Simulation summary

1. CdTe in F-43m, in shear on (111) along [-1-12], other stresses relaxed: DFT-r2SCAN (remark: past the first instability in r2SCAN) shortest Cd-Te distance (among the unstrained crystal's neighbours, at the highest stress) 2.79 Å, longest Cd-Te distance (among the unstrained crystal's neighbours, at the highest stress) 3.08 Å